F-doped 2H-WS2 (P63/mmc) with 2.08% of S sites substituted (7.7×10²⁰ cm⁻³), layered bulk, q = 0 dopants in a periodic supercell, cell fixed at the host r2SCAN+rVV10 lattice, dopant site m, spin-orbit coupling not included by TASK on r2SCAN+rVV10 geometries (remark: not checked against measurements; another form is close in energy, and other methods may prefer it; one dopant per cell can't show mixed charge states) → ratio of free-carrier concentration in the host bands to dopant concentration 0.00
substitutionally doped 2H-WSe2 (P63/mmc, S on Se, site fraction 6.25%, N_S = 2.0×10²¹ cm⁻³), layered crystal in bulk form, neutral dopant superlattice, r2SCAN+rVV10 cell parameters of the undoped host, SOC excluded by HSE06 on r2SCAN+rVV10 geometries (remark: not checked against measurements) → ratio of free-carrier concentration in the host bands to dopant concentration 0.00, calculated energy gap of the pure host crystal 1.496 eV, calculated doped-supercell band gap (filled to empty bands, sampled k-points) 1.500 eV
ZnO (space group P6_3mc) doped with 5.9×10²⁰ cm⁻³ of Pb replacing 1.39% of the Zn atoms, neutral dopants on a regular lattice, r2SCAN cell of the dopant-free crystal, SOC off by r2SCAN (remark: not checked against measurements; one dopant per cell can't show mixed charge states) → ratio of free-carrier concentration in the host bands to dopant concentration 0.00
oxygen-doped AlSb (F-43m) with a dopant concentration of 2.7×10²⁰ atoms/cm³ (1.56% of the antimony replaced), supercell with periodic neutral dopants, lattice constants from r2SCAN+rVV10 for the undoped host, 3m site, no spin-orbit by TASK on r2SCAN geometries (remark: not checked against measurements; one dopant per cell can't show mixed charge states) → ratio of free-carrier concentration in the host bands to dopant concentration 0.00
3C-SiC (space group F-43m) doped with 1.5×10²¹ cm⁻³ Zn occupying 3.12% of the C sites, neutral dopants on a regular lattice, r2SCAN cell of the dopant-free crystal, SOC off by TASK on r2SCAN geometries (remark: not checked against measurements; one dopant per cell can't show mixed charge states) → ratio of free-carrier concentration in the host bands to dopant concentration 0.00
α-Ga2O3 (R-3c) with In on 3.12% of the Ga sites (1.3×10²¹ cm⁻³), periodic array of neutral dopants, at the undoped r2SCAN lattice, no spin-orbit coupling by HSE06 on r2SCAN geometries (remark: not checked against measurements) → ratio of free-carrier concentration in the host bands to dopant concentration 0.00, calculated energy gap of the pure host crystal 4.616 eV, calculated doped-supercell band gap (filled to empty bands, sampled k-points) 4.601 eV
P63mc phase of ZnO incorporating 2.6×10²¹ Pb atoms per cm³ in place of 6.25% of its Zn atoms, neutral dopants on a regular lattice, r2SCAN cell of the dopant-free crystal, SOC off by r2SCAN (remark: not checked against measurements; one dopant per cell can't show mixed charge states) → ratio of free-carrier concentration in the host bands to dopant concentration 0.00
In2O3 (cubic, Ia-3) with a substitutional Se content of 9.5×10²⁰/cm³ (2.08% of O lattice sites), neutral dopants on a regular lattice, r2SCAN cell of the dopant-free crystal, SOC off by TASK on r2SCAN geometries (remark: not checked against measurements) → ratio of free-carrier concentration in the host bands to dopant concentration 0.00